body-centered cubic molybdenum, Zr_Mo center, 1 in 32
functional: r2SCAN+D3(BJ)
near-Fermi-level density of states (DOS, window half-width ≈ 0.4 eV): 0.588 states/eV per atom

tetragonal Al3Pd4La2Si [P-4m2], Al_La (q = 0) center, 30-atom cell
functional: HISS
near-Fermi-level density of states (DOS, window half-width ≈ 0.4 eV): 0.434 states/eV per atom

Ti2VGe2 [P4/mbm], neutral Ge-on-V antisite, 30-atom cell
functional: DFT-HSE06
near-Fermi-level density of states (DOS, window half-width ≈ 0.4 eV): 0.400 states/eV per atom

tetragonal In8IrO8 [I4/mmm], C_i (q = 0) center, 34-atom cell
functional: DFT (LDA)
near-Fermi-level density of states (DOS, window half-width ≈ 0.4 eV): 0.018 states/eV per atom
M_tot per cell: 0.000 Bohr magnetons
maximum atom-resolved spin moment: 0.000 Bohr magnetons

hexagonal NbSc2B6 [P6/mmm]
functional: DFT-PBEsol
near-Fermi-level density of states (DOS, window half-width ≈ 0.4 eV): 0.178 states/eV per atom
arithmetic mean of the Voigt and Reuss shear moduli: 243.3 GPa
polycrystalline Young's modulus (Hill): 543.6 GPa
c11: 594.3 GPa
c12: 50.52 GPa
c13: 103.0 GPa

orthorhombic CdZn2CuTi2MgSi2 [Amm2]
functional: SG4
near-Fermi-level density of states (DOS, window half-width ≈ 0.4 eV): 0.516 states/eV per atom
mixing energy relative to Mg3CuZn2CdSi2 and Ti3CuZn2CdSi2 in the Amm2 structure: -19.09 meV/atom

tetragonal Ni4CoFeS8 [I-4m2]
functional: DFT (LDA)
near-Fermi-level density of states (DOS, window half-width ≈ 0.4 eV): 0.549 states/eV per atom

Ni5Co3Cu3 [Cm]
functional: DFT-r2SCAN
near-Fermi-level density of states (DOS, window half-width ≈ 0.4 eV): 0.872 states/eV per atom
spin polarization near the Fermi level: -67.44 %
maximum atom-resolved spin moment: 2.000 Bohr magnetons

Zr2MoRh [P4/mmm], neutral Zr-on-Rh antisite, 32-atom cell
functional: r2SCAN+D3(BJ)-ATM+SOC
near-Fermi-level density of states (DOS, window half-width ≈ 0.4 eV): 0.790 states/eV per atom

tetragonal GaZn3Pd4Ba2 [P-4m2]
functional: DFT-PBEsol
near-Fermi-level density of states (DOS, window half-width ≈ 0.4 eV): 0.437 states/eV per atom

tetragonal Hf3Ge2 [P4/mbm], Ru_Ge center, 1 in 12
functional: DFT-r2SCAN
near-Fermi-level density of states (DOS, window half-width ≈ 0.4 eV): 0.625 states/eV per atom

Pd5Zn6 [C2/m]
functional: HISS
near-Fermi-level density of states (DOS, window half-width ≈ 0.4 eV): 0.242 states/eV per atom

Ta8W [I4/mmm]
functional: optPBE-vdW
near-Fermi-level density of states (DOS, window half-width ≈ 0.4 eV): 1.218 states/eV per atom

tetragonal Au4Ti [I4/m]
functional: BEEF-vdW
remark: doubtful: the average over energy may be far from the value at the Fermi level itself, and can even change the other way
near-Fermi-level density of states (DOS, window half-width ≈ 0.4 eV): 0.798 states/eV per atom

monoclinic ZnNi8Co2 [C2/m]
functional: DFT-PBEsol
near-Fermi-level density of states (DOS, window half-width ≈ 0.4 eV): 1.198 states/eV per atom
spin polarization near the Fermi level: -59.81 %
maximum atom-resolved spin moment: 1.746 Bohr magnetons

tetragonal In3PtTi12 [P4/mmm], Vac_Ti (q = 0) center (site 1 of 5), 32-atom cell
functional: SG4
near-Fermi-level density of states (DOS, window half-width ≈ 0.4 eV): 1.378 states/eV per atom